r²SCAN+rVV10 run on 4H-polytype SiC(000-1) otherwise covered by H, reaction NH2* → NH* + H* (decomposition of an adsorbed fragment; the group's H moves to a surface C atom that is two bonds from its site) at two neighbouring top atoms (C-NH2 and bare C), 0.98 nm² cell finished: zero-point correction to the activation barrier = -0.17 eV, zero-point correction to the reaction energy = -0.08 eV
r²SCAN+rVV10 run on otherwise clean GaN(11-20), reaction OH* → O* + H* (decomposition of an adsorbed fragment; the group's H moves to a surface N atom that is three or more bonds from its site, and its O atom bonds to a surface Ga atom that is two bonds from its site) at two bonded surface atoms (Ga-OH and N-H), 1.14 nm² cell finished: zero-point correction to the activation barrier (from the start of the path) = -0.10 eV, zero-point correction to the reaction energy = 0.01 eV
r²SCAN+rVV10 run on clean Ge(001)-(2×1), reaction Si3H8(g) → SiH(SiH3)2* + H* (dissociative adsorption) at the two atoms of one dimer (bare Ge and bare Ge), 2.56 nm² cell finished: zero-point correction to the activation barrier (from the adsorbed state) = -0.05 eV, zero-point correction to the transition-state energy (relative to the separated reactants) = -0.04 eV, zero-point correction to the adsorption energy before reaction = 0.01 eV, zero-point correction to the reaction energy (from the separated reactants to the product) = 0.00 eV
r²SCAN+rVV10 run on clean 2-layer Ge/Si(001)-2×1, reaction SiH2Cl2(g) → SiHCl2* + H* (dissociative adsorption) at the two atoms of one dimer (bare Ge and bare Ge), 2.36 nm² cell finished: zero-point correction to the activation barrier (from the adsorbed state) = -0.06 eV, zero-point correction to the transition-state energy (relative to the separated reactants) = -0.04 eV, zero-point correction to the adsorption energy before reaction = 0.01 eV, zero-point correction to the reaction energy (from the separated reactants to the product) = 0.00 eV
r²SCAN+rVV10 run on Si(111), with one H on each top Si atom, etch step (*Si)GeHF2 + HF(g) → *SiH + GeHF3(g) (HF breaking the last Ge-Si back bond), 1.15 nm² cell finished: zero-point correction to the activation barrier (from the adsorbed state) = -0.14 eV, zero-point correction to the transition-state energy (relative to the separated reactants) = -0.07 eV, zero-point correction to the adsorption energy before reaction = 0.07 eV, zero-point correction to the reaction energy (from the separated reactants to the separated products) = 0.01 eV
r²SCAN+rVV10 run on (101) surface of α-cristobalite SiO2 with a single-silanol density of 4.9 nm⁻², etch step (*O)SiF3 + PF5(g) → *OPF4 + SiF4(g) (PF5 breaking the last Si-O back bond; once the site has reacted with 2 HF), 1.63 nm² cell finished: zero-point correction to the activation barrier (from the adsorbed state) = 0.03 eV, zero-point correction to the transition-state energy (relative to the separated reactants) = 0.05 eV, zero-point correction to the adsorption energy before reaction = 0.02 eV, zero-point correction to the reaction energy (from the separated reactants to the separated products) = 0.00 eV
r²SCAN+rVV10 run on otherwise clean germanium(001)-2×1 with one phosphorus atom bonded to the first atom as its dimer partner, reaction H* + H* → H2(g) (recombinative desorption) at neighbouring atoms of two dimers in one row (Ge-H and Ge-H), 2.56 nm² cell finished: zero-point correction to the activation barrier = -0.10 eV, zero-point correction to the reaction energy (to the separated products) = -0.14 eV
r²SCAN+rVV10 run on AlN (10-10) surface, NH2:Al = 1:1 and H:N = 1:1 in the top layer, NH2 on Al and H on N, reaction N-H* + N-AlMe2* → (N)2AlMe* + CH4 (later ligand exchange; following N-H* + AlMe3 → N-AlMe2* + CH4; the grafted Al is bonded to one N and one NH2 of the surface), 0.93 nm² cell finished: zero-point correction to the activation barrier = -0.13 eV, zero-point correction to the reaction energy (to the separated products) = -0.10 eV